Crystal, Symmetry, Case, Method, Result
BaTmFe2O5, Pmma, -, r2SCAN+U, shear modulus 63 GPa; Young's modulus 166 GPa
PrZn3MnN4, P-1, -, r²SCAN, energy of formation -0.5 eV/atom
Ge3MoO6, Pmn21, -, r2SCAN+U, density 6.25 g/cm³; energy above competing phases 104 meV/atom; states at Fermi level 0.09 per eV per atom
Mn4NH3, Pm-3m, "double counting: fixed, bands: pbesol, kelvin: 600", PBEsol+DMFT at 600 K with no U on the anions and a fixed double counting, "magnetic ions' share of the states at the poorer edge of the gap by DMFT, taken as 0 if there is no gap or a wide band sets it 0.00 %"